{"formula": "one additional Cl atom incorporated in an amorphous Ru80P20 matrix", "case": "mean over sampled cells, zero-point vibrations neglected", "xc": "PBEsol on rescaled r²SCAN geometries", "remark": "not checked against measurements; a most stable site has a host atom moved to another place, and a lower one may have been missed; a site's energy may be too low, if the glass itself settled; a learned potential made the glass", "solution energy at the most stable site (per atom, from Cl2 gas) [eV]": 1.45}
{"formula": "bare Cu(100)", "case": "surface Cu atom (bonded to H and 8 Cu; level with the adsorbate-free surface's top heavy atom; one of 4 alike) beside the adsorbed product of the step NH3 → NH2* + H* (NH3 dissociates at a bond to H), coverage 0.99 per nm²", "xc": "r²SCAN ΔSCF on r²SCAN+rVV10 geometries", "remark": "the product may have lower forms", "core-level Cu 2p3/2 binding energy (from the Fermi level, calibrated to one measured line) [eV]": 932.61, "core-level Cu 2p3/2 binding-energy shift (relative to the substrate's own line) [eV]": -0.19, "initial-state part of the Cu 2p3/2 shift (relative to the substrate's own line) [eV]": -0.45, "final-state (screening) part of the Cu 2p3/2 shift (relative to the substrate's own line) [eV]": 0.26}
{"formula": "bare (111)-oriented aluminum surface", "case": "C atom (in C5H5; bonded to H and 2 C; one of 4 alike) of the adsorbed product of the step RuCp2 → Ru(C5H5)* + C5H5*, adsorbate coverage of 0.91 per nm²", "xc": "r²SCAN on r²SCAN+rVV10 geometries", "remark": "the product may have lower forms", "Bader charge of C (ground state) [e]": -0.21, "Bader charge of C (with the core hole, counting its charge) [e]": -1.31, "adsorbate's gain of Bader electrons with the core hole (which overstates the charge transfer)": 0.57, "range of the initial-state C 1s shifts over the like atoms (highest less lowest) [eV]": 0.25}
{"formula": "Zn2SiO4 (amorphous)", "case": "reaction Si-O + NH3 → Si-NH2 + H-O of one molecule with one Si-O bond, bond with the minimum transition-state energy among those sampled", "xc": "r²SCAN+rVV10", "remark": "barely checked against measurements; a learned potential made the glass; probably about 0.2 eV too low, to judge by coupled cluster on molecules; the search is unsure in glasses with a metal; includes the molecule's move from another atom, where it may react more easily", "activation barrier (from the molecule's lowest state beside the bond) [eV]": 1.11}
{"formula": "Pt2Si", "sg": "I4/mmm", "case": "free-standing 0.81 nm thick (112) film, 4 atomic layers, 300 K, current along [1-10]", "xc": "RPBE on rescaled r²SCAN geometries", "remark": "not checked against measurements", "ballistic conductance per width (Fermi level shifted by -0.2 eV) [G₀/nm]": 5.83, "ballistic conductance per width (Fermi level shifted by -0.1 eV) [G₀/nm]": 6.00, "ballistic conductance per width (Fermi level shifted by +0.1 eV) [G₀/nm]": 5.64, "ballistic conductance per width (Fermi level shifted by +0.2 eV) [G₀/nm]": 5.79}
{"formula": "amorphous In-Ga-Zn oxide (In:Ga:Zn = 4:1:1)", "case": "Ga atom (bonded to 5 O at 1.91 to 1.99 Å), defect-free, quenched sample 5", "xc": "r2SCAN meta-GGA", "remark": "such values missed their lab check; a learned potential made the glass", "quadrupole coupling C_Q of ⁷¹Ga [MHz]": 9.8, "field-gradient asymmetry η": 0.31}
{"formula": "monoclinic HfO2", "case": "Cu–Ba defect pair (Cu_i–Ba_Hf), charge +1, spin 1, about C1 symmetry, nucleus: Cu with 4 O at 1.90 to 1.93 Å and 2 Hf at 2.55 to 2.56 Å, part of the defect and with the most spin", "xc": "HSE06 hybrid DFT", "remark": "not checked against measurements", "quadrupole coupling eQVzz/h of ⁶³Cu [MHz]": 19.2, "field-gradient asymmetry η": 0.61}
{"formula": "isolated Bi atom on Cl–Si(111) with one Cl bonded to every outermost Si atom", "xc": "r²SCAN+rVV10", "remark": "this method missed its lab check on metal adatoms; the adatom is metastable, as it's lower once it enters or rearranges the surface", "adsorption energy from the free atom (negative if bound) [eV]": -0.162}
{"formula": "bilayer CdBr2 in the antiparallel AbC CbA configuration", "case": "stacking sequence read from the bottom up, capital letters denote anions", "xc": "HSE06-D3(BJ) on r²SCAN+rVV10 geometries", "remark": "not checked against measurements; sensitive to the layer spacing, which this method didn't relax", "energy relative to AbC AcB stacking [meV per unit cell]": 80.81}
{"formula": "amorphous In-Ga-Zn oxide (In:Ga:Zn = 10:1:1)", "case": "In atom (bonded to 6 O at 2.03 to 2.27 Å), defect-free, quenched sample 7", "xc": "HSE06 on r²SCAN geometries", "remark": "such values missed their lab check, which had only other elements; a learned potential made the glass", "quadrupole coupling C_Q of ¹¹⁵In [MHz]": -106}
{"formula": "substitutional N on the O site in amorphous In-Ga-O (In:Ga = 1:5)", "case": "O site originally coordinated by three Ga atoms at 1.84, 1.91 and 1.95 Å", "xc": "HISS", "remark": "a learned potential made the glass; not checked against measurements, and a related check on crystals missed; a single hole may be bound too weakly; one site in one model", "transition level below conduction band (+1/0) [eV]": 1.67, "transition level below conduction band (0/-1) [eV]": 1.53, "transition level above valence band (+1/0) [eV]": 2.43, "transition level above valence band (0/-1) [eV]": 2.57}
{"formula": "(CH3)2NNH2(ads) → CH3N(CH2)NH2(ads) + H(ads) on Ru(0001) at a CH2CHCHCH2 precoverage of 2.0 nm⁻²", "case": "1.02 nm² surface supercell", "xc": "harmonic transition-state theory on r²SCAN+rVV10//rev-vdW-DF2", "remark": "the same calculation in rev-vdW-DF2 missed its lab check on clean surfaces' barriers; any barrier to entering the layer is left out; may be too fast, as any rise to the separated fragments isn't counted", "log10 of the reaction probability per collision from the gas (300 °C, if the layer doesn't block it)": 0.0}
{"formula": "amorphous multicomponent oxide with In, Ga and Zn cations in a mole ratio of 3:2:1", "case": "In atom (bonded to 5 O; 3.85 Å from the defect) at interstitial H (charge -1; as H on metal; nearest metals Ga at 1.6 Å, Ga at 2.9 Å, In at 3.0 Å, Zn at 3.5 Å and Ga at 3.5 Å)", "xc": "LAK on r²SCAN geometries", "remark": "such values missed their lab check, which had only other elements; a learned potential made the glass; usually not the lowest form at this charge", "quadrupole coupling C_Q of ¹¹⁵In [MHz]": -256}
{"formula": "surface reaction SiH3SiH2SiH2_ads → SiH3SiH2_ads + SiH2_ads on Mo5Si3(110), Si termination", "xc": "optB88-vdW//rev-vdW-DF2", "remark": "not checked against measurements; a bond is so stretched that an adsorbate may be little more than its pieces", "reaction energy (each species adsorbed separately) [eV]": -0.53}
{"formula": "amorphous Ga-Zn mixed oxide with a molar Ga-to-Zn ratio of 2:1", "case": "Zn atom (with a share of the trapped electrons; neighbours O at 1.94, 1.96 and 2.25 Å; nearest metal Zn at 2.42 Å; 1.64 Å from the defect) at an O vacancy (charge 0; the missing O was bonded to 2 Ga and 2 Zn; nearest metals Zn at 1.6 Å, Zn at 1.6 Å, Ga at 1.9 Å, Ga at 2.5 Å and Ga at 3.5 Å)", "xc": "LAK on r²SCAN geometries", "remark": "such values missed their lab check; a learned potential made the glass", "quadrupole coupling C_Q of ⁶⁷Zn [MHz]": 26.5, "field-gradient asymmetry η": 0.22}
{"formula": "bare (110)-oriented molybdenum surface", "case": "surface Mo atom (bonded to 10 Mo, and to N of the adsorbate; 0.4 Å above the adsorbate-free surface's top heavy atom; one of 2 alike) beside intact adsorbed Mo(NtBu)2(NMe2)2, adsorbate coverage of 0.65 per nm²", "xc": "r²SCAN on r²SCAN+rVV10 geometries", "remark": "at best metastable, as a reacted form is lower", "Bader charge of Mo (ground state) [e]": 0.48, "Bader charge of Mo (with the core hole, counting its charge) [e]": 0.01}
{"formula": "clean β-Ga2O3(010) slab", "case": "O atom (in ClMoO2; bonded to Mo, and to Ga of the surface) of reacted MoO2Cl2 (split into ClMoO2 (on Ga and O) and Cl (on Ga)), adsorbate coverage of 0.73 per nm²", "xc": "r²SCAN on r²SCAN+rVV10 geometries", "remark": "the surface is metastable, as it has a lower form; other products may be lower", "Bader charge of O (ground state) [e]": -0.97, "Bader charge of O (with the core hole, counting its charge) [e]": -0.64, "adsorbate's gain of Bader electrons with the core hole (which overstates the charge transfer)": 0.45}
{"formula": "hydroxylated wurtzite ZnO(0001) with a bridging OH density of 5.6 × 10¹⁴ cm⁻²", "case": "O atom (in C9H21O3Ti; bonded to C and Ti; one of 2 alike) of the adsorbed product of the step O-H* + Ti(OiPr)4 → O-Ti(OiPr)3* + iPrOH, adsorbate coverage of 0.92 per nm²", "xc": "r²SCAN ΔSCF on r²SCAN+rVV10 geometries", "remark": "not checked against measurements; the slab has an unscreened polarization field; the product may have lower forms", "core-level O 1s binding-energy shift (relative to O bonded to C and Ti in gaseous Ti(OiPr)4) [eV]": -3.01, "initial-state part of the O 1s shift (relative to O bonded to C and Ti in gaseous Ti(OiPr)4) [eV]": -2.17, "final-state (screening) part of the O 1s shift (relative to O bonded to C and Ti in gaseous Ti(OiPr)4) [eV]": -0.84}
{"formula": "additional indium atom in the amorphous LaAlO3 matrix", "case": "charge state +2, EF at midgap, averaged over the lowest-energy site of each cell", "xc": "r²SCAN+rVV10 on r²SCAN geometries", "remark": "not checked against measurements; a learned potential made the glass", "solution energy (against bulk In) [eV]": 1.20, "solution energy (against a free In atom) [eV]": -1.45}
{"formula": "an In dangling bond (backed by two P and one O) with Si in place of the In near the interface of Al2O3 on In-terminated InP(001)", "case": "0.3 Å into the InP from interface 2, the lower cation-terminated (001) face of InP against Al2O3", "xc": "HISS", "remark": "one site in one model; shallow levels aren't counted; the defect moves or rebonds away from this site", "stable charge with the Fermi level at the VBM of InP [e]": 2, "stable charge with the Fermi level at the CBM of InP [e]": 1}
{"formula": "zircon-type ZrSiO4", "case": "Re-on-Si substitution, dopant-favourable growth limit, (Δμ_Re, Δμ_Si) = (-0.71, -5.08) eV with respect to the elements", "xc": "r²SCAN with HSE06 band edges", "remark": "an unsure finite-size correction; not checked against measurements", "formation energy with Fermi level at valence band top (charge -4) [eV]": 25.24, "formation energy with Fermi level at valence band top (charge -5) [eV]": 30.96}
{"formula": "pre-reactive complex for gas-phase ligand exchange between WH3Br2 and BH3 to form WH4Br and BH2Br", "case": "doublet state", "xc": "ωB97X-D3(BJ)", "B-Br distance (bond that the reaction forms) [Å]": 3.77, "B-Br Mayer bond order (bond that the reaction forms)": 0.00}
{"formula": "Langmuir–Hinshelwood step MoBr4* + Si* → MoBr3* + SiBr* on Si-precovered (16.9 Si per nm²), Si-terminated tetragonal MoSi2(112)", "case": "1.24 nm² surface supercell", "xc": "rev-vdW-DF2", "remark": "this method missed its lab check on clean surfaces' barriers; the surface itself rearranges; the layer rearranges into a lower form than its reference; an adsorbed state may be short-lived; the layer has a lower arrangement that the search missed", "activation barrier from the separately adsorbed reactants [eV]": 0.39}
{"formula": "amorphous multicomponent oxide with In, Ga and Zn cations in a mole ratio of 1:4:1", "case": "O atom (neighbours Zn at 1.85 Å (which has 4 O), Ga at 2.07 Å (4 O), In at 2.12 Å (5 O), In at 2.13 Å (6 O); 2.95 Å from the defect) at an O vacancy (charge +1; the missing O was bonded to 3 Ga; nearest metals Ga at 1.8 Å, Ga at 2.1 Å, Ga at 3.0 Å, Zn at 3.1 Å and Ga at 3.5 Å)", "xc": "LAK on r²SCAN geometries", "remark": "not checked against measurements; a learned potential made the glass; this form is never the stable one in HSE06", "isotropic ¹⁷O hyperfine coupling [MHz]": -65.6, "principal ¹⁷O hyperfine value (smallest in size) [MHz]": -59.0, "principal ¹⁷O hyperfine value (middle in size) [MHz]": -59.2, "principal ¹⁷O hyperfine value (largest in size) [MHz]": -78.4}